Si(100)-(2×1):Cl with one Cl per dimer atom, etch step (*Si)2(*SiCl)Si• + NF3(g) → (*Si)2(*SiCl)SiF + NF2(g) (the dangling bond taking F from NF3), 1.18 nm² cell by HSE06-D3(BJ)//r2SCAN+rVV10 (remark: not checked against measurements) -> reactant adsorption energy (negative if bound) -0.13 eV, energy of reaction for infinitely separated reactants and products -3.12 eV, reaction energy from separated reactants to adsorbed products -3.23 eV, desorption energy E_des of the volatile product 0.11 eV
hydroxylated α-quartz SiO2(0001) (9.7 geminal silanols/nm²), etch step (*O)2SiF2 + HBr(g) → (*O)SiBrF2 + *OH (HBr breaking the Si-O back bond), 1.44 nm² cell by HSE06-D3(BJ)//r2SCAN+rVV10 (remark: not checked against measurements) -> reactant adsorption energy (negative if bound) -0.52 eV, product energy relative to the separated reactants 0.67 eV, net energy change from non-interacting reactants to product at the preferred site among those tested 0.31 eV
β-Si3N4(0001) with 6.0 × 10¹⁴ NH2/cm² and 6.0 × 10¹⁴ NH/cm², etch step (*N)2(*NH)SiCl + H2O(g) → (*N)2SiCl(OH)···*NH2 (H2O adding across the Si-N back bond (to *NH)), 1.50 nm² cell by HSE06-D3(BJ)//r2SCAN+rVV10 with a ωB97M-V cluster correction (remark: not checked against measurements) -> reactant adsorption energy (negative if bound) -0.39 eV
β-phase Ga2O3(010) surface after hydroxylation, with areal densities of 5.8 nm⁻² for terminal OH and 5.8 nm⁻² for bridging OH, reaction O-GaEt2* + H2O → O-GaEt(OH)* + C2H6 (co-reactant's ligand exchange; following O-H* + GaEt3 → O-GaEt2* + C2H6; the grafted Ga is bonded to one O and one OH of the surface), 1.37 nm² cell by rev-vdW-DF2//r2SCAN+rVV10 (remark: not checked against measurements) -> adsorption energy before reaction (negative if bound) -0.72 eV, E_rxn (separated products vs. separated reactants) -1.07 eV, E_rxn at the most stable site found (separated products vs. separated reactants) -1.62 eV, reaction energy from separated reactants to adsorbed products, before desorption -1.22 eV, desorption energy of the gas-phase product 0.15 eV
AlN(10-10) with NH2 on every surface Al and H on every surface N, one per atom, reaction N-H* + SiH2Cl2 → N-SiH2Cl* + HCl (first ligand exchange), 0.93 nm² cell by rev-vdW-DF2//r2SCAN+rVV10 (remark: not checked against measurements) -> adsorption energy before reaction (negative if bound) -0.88 eV, E_rxn (separated products vs. separated reactants) 0.03 eV, E_rxn at the most stable site found (separated products vs. separated reactants) -0.12 eV, reaction energy from separated reactants to adsorbed products, before desorption -0.41 eV, desorption energy of the gas-phase product 0.45 eV
fluorinated α-Al2O3(0001), with 15.3 F per nm², ligand transfer F* + SiCl4 → Cl* + SiFCl3, which hands Cl to a top Al atom (originally bonded to 3 O and 3 F), 1.37 nm² cell by RPBE//r2SCAN+rVV10 (remark: not checked against measurements) -> adsorption energy before reaction (negative if bound) 0.19 eV, ΔE_rxn (separated reactants → separated products, lowest-energy surface configuration found) 0.83 eV
Ge(110), with one H on each top Ge atom, etch step (*Ge)(*GeH)2GeH + H2O(g) → (*Ge)(*GeH)2Ge(OH) + H2(g) (H2O replacing H), 1.36 nm² cell by RPBE//r2SCAN+rVV10 (remark: not checked against measurements) -> reactant adsorption energy (negative if bound) 0.05 eV, energy of reaction for infinitely separated reactants and products 0.11 eV, reaction energy from separated reactants to adsorbed products 0.12 eV, desorption energy E_des of the volatile product -0.01 eV
clean Si(001)-2×1, with its top two layers of Ge, reaction SiH4(g) → SiH3* + H* (dissociative adsorption) at the two atoms of one dimer (bare Ge and bare Ge), 2.36 nm² cell by RPBE//r2SCAN+rVV10 (remark: not checked against measurements) -> adsorption energy before reaction (negative if bound) 0.09 eV, reaction energy from separated reactants to product -0.79 eV
otherwise H-passivated 4H-SiC(11-20), reaction H(g) + CH3* → CH2* + H2(g) (abstraction by a radical) at a surface Si atom, a neighbouring C bears H, 1.07 nm² cell by rev-vdW-DF2//r2SCAN+rVV10 (remark: not checked against measurements) -> adsorption energy before reaction (negative if bound) -0.03 eV, E_rxn (separated products vs. separated reactants) -0.29 eV
surface-fluorinated monoclinic HfO2(-111) (F coverage: 18.3 atoms/nm²), ligand transfer F* + NbCl5 → Cl* + NbFCl4, which hands Cl to a top Hf atom (originally bonded to 5 F and 3 O), 1.31 nm² cell by rev-vdW-DF2//r2SCAN+rVV10 (remark: not checked against measurements; the starting site has a lower form; the surface is metastable, as it has a lower form) -> adsorption energy before reaction (negative if bound) -0.53 eV, reaction energy from the separated reactants to the adsorbed products, before desorption -0.73 eV, ΔE_rxn (separated reactants → separated products, lowest-energy surface configuration found) 0.19 eV
unpassivated, adsorbate-free Si(001) surface, 2×1, reaction SiH4(g) → SiH3* + H* (dissociative adsorption; SiH3 goes to the Sb atom and H to the Si atom) at the two atoms of one dimer (bare Si and bare Sb), 2.36 nm² cell by r2SCAN+rVV10 (remark: not checked against measurements) -> adsorption energy before reaction (negative if bound) -0.22 eV, product energy referenced to the separated reactants, at the energetically preferred site found -0.77 eV
NiO(100) at zero adsorbate coverage, etch step *Ni + *OH + HBr(g) → *Ni-Br + H2O(g) (HBr turning OH into H2O; once the site has reacted with 1 HBr), 1.38 nm² cell by ωB97M-V//r2SCAN+rVV10 (remark: not checked against measurements; no Hubbard U) -> adsorption energy before reaction (negative if bound) -0.57 eV, reaction energy at infinite separation of both reactants and products 0.01 eV, reaction energy from the separated reactants to the adsorbed products, before desorption 0.19 eV